First-principles data

We ran r2SCAN on a Zn atom (neighbours O at 1.96, 2.01, 2.04 and 2.21 Å; H at 1.66 Å; nearest metal Ga at 2.91 Å; 1.66 Å from the defect) at interstitial H (charge 0; as H on metal; nearest metals Zn at 1.7 Å, Ga at 2.4 Å, In at 2.7 Å, Zn at 2.8 Å and Ga at 2.9 Å) in non-crystalline InGaZnO4 (remark: a learned potential made the glass; the structure isn't a minimum in HSE06; this form is never the stable one in HSE06) and found that its integrated s spin density within the atom's PAW sphere is 0.003 electrons, its p-orbital spin population in the atom's PAW sphere is 0.015 electrons and its spin-up minus spin-down d occupation in the atom's PAW sphere is 0.084 electrons. We ran optB88-vdW//rev-vdW-DF2 on the splitting of an adsorbed H2 molecule into 2 H adatoms on Br-precovered Mo(110), Br coverage 3.6 nm⁻² (surface cell area 1.12 nm²) (remark: the same calculation in rev-vdW-DF2 missed its lab check on clean surfaces' barriers) and found that its activation barrier relative to the adsorbed reactant is 0.11 eV, its reverse activation barrier from the separately adsorbed products is 1.05 eV, its transition-state level on the energy profile, with the gas-phase reactant as zero is -0.22 eV and its ΔETS relative to the clean surface (gas-phase reference for both) is 0.05 eV. When V_O + Cl near the interface of a-Al2O3 on a-InGaZnO4 (a-InGaZnO4 side of interface 1, d = 6.4 Å) is calculated with HISS (remark: one site in one model; the defect moves or rebonds away from this site; a lower structure may be missing; includes a wider rearrangement of the stack; not checked against measurements), the passivation reaction energy referenced to Cl2 molecules, with the Fermi level at mid-gap of amorphous InGaZnO4 (negative = exothermic) is 0.04 eV and the reaction energy of passivation by HCl with release of 1/2 H2, Fermi level at midgap of amorphous InGaZnO4 (negative = exothermic) is 1.06 eV. When rock salt-type Al0.67Sc0.33N:Ca,Si (4.17% Ca, 4.17% Si, relative to all cations) (0 GPa, Al28Sc16Si2Ca2N48 quasirandom supercell, single configuration) is calculated with r2SCAN (remark: not checked against measurements), the unit-cell dimension a is 4.253 Å. We ran r2SCAN on interstitial N in α-Al2O3 (R-3c) (charge +3) (remark: metastable, as the same atoms form a lower defect) and found that its q_Bader(Al) averaged over 2 atoms 2.5 Å from the defect center is 2.50 e, its net atomic charge from Bader analysis for one O atom 2.8 Å from the center of the defect is -1.66 e, its q_Bader(Al) averaged over 2 atoms 2.9 Å from the defect center is 2.51 e, its q_Bader(O) averaged over 2 atoms 3.0 Å from the defect center is -1.67 e and its net atomic charge from Bader analysis for one O atom 3.8 Å from the center of the defect is -1.67 e. We ran ωB97M-V/SMD//B3LYP-D4 on the seventh transition state in the aqueous cleavage of the Si-N bond of Si(NH2)3-NHSi(CH3)3 (a cluster model of SiCN) by H3PO4 (3 further explicit waters, etchant at 1 mol/L, associative path; at this point: H transfer) and found that its Si-N Wiberg bond order (bond to the leaving group) is 0.57, its charge of the central Si in Knizia's intrinsic atomic orbital scheme is 1.71 e and its charge of the departing N atom in the intrinsic atomic orbital basis is -0.99 e. We ran r2SCAN+rVV10 on wurtzite ZnO with Ca on 4.17% of the cation sites (stress-free, one quasi-random Zn46Ca2O48 cell, uniform polarization reversal through the layered hexagonal structure) (remark: not checked against measurements) and found that its energy barrier for polarization reversal is 100.3 meV per formula unit, its energy offset of the reversed-polarization state from the starting state, without dopant migration is 0.0 meV per formula unit and its ½ΔP on switching, c-axis component is 83.5 μC/cm². When an O atom (bonded to 2 In, 1 Ga and 1 Zn at 1.95 to 2.26 Å) in amorphous In-Ga-Zn oxide (In:Ga:Zn = 2:3:1) (defect-free, quenched sample 2) is calculated with r2SCAN (remark: such values missed their lab check; a learned potential made the glass), the ¹⁷O quadrupolar coupling constant C_Q is 2.52 MHz and the EFG asymmetry parameter η is 0.02. When the fragmentation of an isolated RuF2(NH2) molecule into RuF2⁻ and NH2 upon electron attachment is calculated with B2GP-PLYP-D3(BJ)//ωB97X-D3(BJ) (remark: not checked against measurements; a ground state's spin is unsure), the thermochemical threshold at 0 K is 0.10 eV. When the reaction SiMe2(NMe2)2 → SiMe2(NMe2)* + NMe2* (SiMe2(NMe2)2 = bis(dimethylamino)dimethylsilane) on a-TiO2 (4.1 OH/nm²) (1.46 nm² supercell) is calculated with r2SCAN+rVV10 (remark: this method missed its lab check on barriers; a lower path may exist; one patch of a glass that a learned potential made), the Ea from the adsorbed state is 0.97 eV and the transition-state energy relative to the separated reactants is -0.41 eV. When the recoil ejection of Au from the surface of clean (111) surface of gold (kick along the outward normal to the Au atom, which has 9 Au-Au bonds to the surface and is outermost, 0.87 nm² cell at 0 K) is calculated with r2SCAN, the mean length of its Au-Au bonds to the surface (before the kick) is 2.92 Å, the QTAIM charge of the kicked Au atom prior to the kick is -0.03 e and the average Bader charge on the bonded Au neighbours prior to recoil is -0.01 e. When a P atom (in a molecule with no bond to the surface; bonded to 3 O and C) of intact adsorbed BuPO3H2 on α-cristobalite SiO2(101) with 4.9 single silanols per nm² (coverage 0.61 per nm²) is calculated with r2SCAN+rVV10, the length of the shortest phosphorus–oxygen bond is 1.49 Å, the longest P–O bond length is 1.58 Å, the phosphorus–carbon bond length is 1.79 Å and the z coordinate relative to the highest non-hydrogen atom of the slab without adsorbate is 1.8 Å.